Computed values

formula	space group	system	experiment	theory	remark	result
intermetallic Sr4Zn(101) surface	I4/m	7.5-Å-thick slab	-	r²SCAN	-	density of states within about 0.2 eV of the Fermi level 1.080 states/eV per atom
LaSmN2 (lanthanum samarium nitride)	P4/mmm	-	-	MACE-MPA-0 (machine-learned potential)	-	bulk modulus 137 GPa
BaH2Ni3V2O10	R-3m	Au_Ni center, 1 out of 6	-	PBEsol	not the ground state; doubtful: the moment doesn't fit the electron count, so bands are partly filled on this k-mesh	net spin moment of the cell 9.125 μB; largest spin moment on one atom 1.523 μB
SmB2C2	P4/mbm	-	-	HSE06	-	theoretical band gap 0.00 eV
Mg2SiO4	P-3m1	Pt_Mg center (site 2 of 2), with 12.5% platinum	undoped Mg2SiO4 (forsterite, Pnma): band gap = 7.8 eV	HSE06	-	theoretical widest gap near the Fermi level 2.896 eV; theoretical gap between filled and empty levels 2.896 eV; net spin moment of the cell 2 μB; largest spin moment on one atom 1.342 μB
pyrochlore Ta2Ca2O7	-	P_O center (next to 2 Ta), 1 out of 28	-	LDA	-	net spin moment of the cell 0.999 μB; largest spin moment on one atom 0.278 μB
BaCuCrTe3 (barium copper chromium telluride)	P21/m	Te_i^{0} center, simulation box of 24 atoms	-	HSE06	-	theoretical widest gap near the Fermi level 0.573 eV; theoretical gap between filled and empty levels 0.573 eV; net spin moment of the cell 12 μB; largest spin moment on one atom 3.485 μB
intermetallic VNi5	Cmmm	-	-	HSE06	doubtful: it includes the strain energy of another functional's geometry	energy of formation 0.01 eV/atom
AlInBP3(11-20) surface	P3m1	5.6-Å-thick slab	-	PET-OMAD-S (machine-learned potential)	-	surface energy 0.47 J/m2
Ga7As5Sb2	P1	O_i^{0} center, supercell size: 28 atoms, reference: pure elements	-	r²SCAN	-	defect formation energy -1.10 eV
LaYRh4Si4 (lanthanum yttrium rhodium silicide)	P4/mmm	v_Y^{0} center, supercell size: 40 atoms, reference: pure elements	-	PET-OMat-S (machine-learned potential)	-	defect formation energy 4.04 eV
La6NO5	C2/m	-	-	PBEsol	-	elastic Debye temperature 387.6 K
hexagonal Ni3N	-	Cu_Ni center, 1 out of 18	-	PBEsol	-	substitution energy 0.49 eV
Ti3C2N	Immm	-	-	HSE06	-	density of states within about 0.2 eV of the Fermi level 0.199 states/eV per atom
InGa3S4	R3m	neutral S vacancy (site 2 of 4), 32-atom cell	-	r2SCAN+D3(BJ)	-	mean outward shift of the defect site's first shell of neighbours -0.231 Å; largest shift of a host atom 0.234 Å
intermetallic CaAuAgIn	F-43m	-	-	optB88-vdW	doubtful: it includes the strain energy of another functional's geometry	energy of formation -0.51 eV/atom
MoIr3	P63/mmc	Nb substituting for Mo, 16.7% Nb	-	LAK	-	density of states within about 0.4 eV of the Fermi level 0.543 states/eV per atom
Sc4AgZn	P4/mmm	(110) surface, 9.2 Å film	-	BLYP	-	density of states within about 0.2 eV of the Fermi level 1.496 states/eV per atom
wolframite-type VInO4	P2/c	-	-	HSE06	-	theoretical widest gap near the Fermi level 3.040 eV; theoretical gap between filled and empty levels 3.040 eV
GdCu2Ge2 (gadolinium copper germanide)	I4/mmm	-	-	PBEsol	-	bulk modulus 111 GPa
SrNi4P2 (strontium nickel phosphide)	Cmmm	-	-	PBEsol	-	theoretical band gap 0.00 eV
GaIn7As5Sb3	R3m	In_As^{0} center (site 2 of 5), simulation box of 48 atoms	-	r2SCAN+rVV10	-	theoretical gap between filled and empty levels 0.000 eV
ScAlN2 (scandium aluminum nitride)	P2/m	-	-	PBEsol	-	theoretical widest gap near the Fermi level 0.666 eV; theoretical gap between filled and empty levels 0.666 eV
intermetallic Ba3Pd2Ga2(100) surface	Immm	8.7-Å-thick slab	-	r²SCAN	-	surface energy 0.61 J/m2
Zn3Al3Ga2	R-3m	-	-	WC	-	energy of formation 0.04 eV/atom
intermetallic CrNi5(10-10) surface	P-62m	3.7-Å-thick slab	-	MEAM (force field)	-	surface energy 2.04 J/m2
intermetallic Mg2Sc2Ag3(10-11) surface	R-3m	8.1-Å-thick slab	-	rMS-RPBEl	doubtful: it includes the strain energy of another functional's geometry	surface energy 1.07 J/m2
Ru3CoAl4	P4/mmm	Ga substituting for Co, 1 in 4	-	LDA	-	density of states within about 0.4 eV of the Fermi level 0.645 states/eV per atom
Zr3CoGe2 (zirconium cobalt germanide)	Pnma	(001)-oriented surface, 10.4-Å-thick slab	-	HSE12	-	density of states within about 0.2 eV of the Fermi level 0.478 states/eV per atom
Sc3Ir2Cu	Cmmm	-	-	LDA	-	density of states within about 0.2 eV of the Fermi level 0.543 states/eV per atom
CoTeS	P3m1	freestanding sheet, 1-layer	-	LDA	doubtful: it includes the strain energy of another functional's geometry	energy of formation -0.28 eV/atom
Sc4Y2Ge3O2	I4/mmm	v_O^{0} center, simulation box of 33 atoms	-	HISS	-	density of states within about 0.4 eV of the Fermi level 0.454 states/eV per atom